Calculated properties

Cd$_2$SSe in P3m1 | r2SCAN+rVV10 | volume 26.7 Å³ per atom
CuIn$_5$Te$_8$ in C2 | r2SCAN+rVV10 with the gap of HSE06, with independent particles | highest principal long-wave refractive index 3.11 | energy of the single oscillator that stands for its dispersion 3.3 eV
La$_3$OZr in Pm$\bar{3}$m | Meep, on r2SCAN | wire grid's extinction ratio at 193 nm 5.5 dB | wire grid's transmittance at 193 nm 19 %
GeO$_6$V$_2$ in P4$_2$/mnm | r2SCAN+U | magnetic moment 0.00 μB per atom